Computed values

PBEsol+D3(BJ) predicts that Mg2InAl3O8 (Cm) (-2.4% biaxial strain in the (100) plane) has a mean electron effective mass of 0.35 electron masses. GFN1-xTB (tight binding) gives TiMoS3Se (P3m1) (+1.5% biaxial strain in the (0001) plane) (remark: doubtful: it relaxed to a cell whose proportions differ from the given one's by over 8%) a density of states within about 0.4 eV of the Fermi level of 0.529 states/eV per atom, an energy relative to the unstrained cell of 4.210 meV/atom and a mean in-plane stress, positive in tension of 2.364 GPa. DFT-PBEsol predicts that AlPt2 (No. 139) has a density of 15.96 g/cm³, a mean distance to the nearest neighbour of 2.590 Å, a lattice constant a of 2.844 Å, a lattice constant c of 10.73 Å and a mean distance from the Pt site to its 14 nearest neighbours of 2.884 Å. PET-OMat-S (machine-learned potential) predicts that Ga2AlNSb2 (P3m1) (remark: without LO-TO splitting) has a highest zone-center phonon frequency of 678 cm⁻¹. PET-OMat-S (machine-learned potential) gives Au4PbGeP4 (Amm2) (+2.25% biaxial strain in the (010) plane) an energy relative to the unstrained cell of 13.99 meV/atom and a mean in-plane stress, positive in tension of 4.512 GPa. DFT-r2SCAN gives GaAl2AsSb2 (Imm2) (at 4.5 GPa) a lowest optical phonon at the zone centre (negative if imaginary) of 63.07 cm⁻¹. PBEsol+D3(BJ) predicts that ordered In0.5Ga0.5As (No. 156) has a formation energy of -0.2 eV per atom. DFT-PBE predicts that RbCaBr2I (Pmma) (+2.4% uniaxial strain along [001]) has a longest distance from Rb to its first shell of neighbours of 4.301 Å and a mean transverse strain of -0.706 %.